First-principles data

r2SCAN+U predicts that KNaFeSi4O10 (P-1) has a Fe magnetic moment of 3.40 μB.

DFT-r2SCAN gives Yb5Re2O12 (C2/m) a Re magnetic moment of -0.05 μB.

r2SCAN+U gives LaNiO3 (R-3c) an O magnetic moment of -0.08 μB.

r2SCAN+rVV10 gives Ba2RhPt (R3m) a Rh magnetic moment of 0.05 μB.